Simulation summary

| formula | symmetry | method | result |
|---|---|---|---|
| In6AlSb7 | I-4m2 | GGA-PBEsol | elastic constant C44 28.14 GPa; Poisson's ratio νH in the Hill approximation 0.289; empirical-model Hv 3.260 GPa; longitudinal wave speed cL in a polycrystal 3.637 km/s; transverse sound velocity vt of the polycrystalline aggregate 1.980 km/s; θD^el 203.4 K |
| CdHg3SeTe3 | R3m | N12 | bulk modulus K 39 GPa |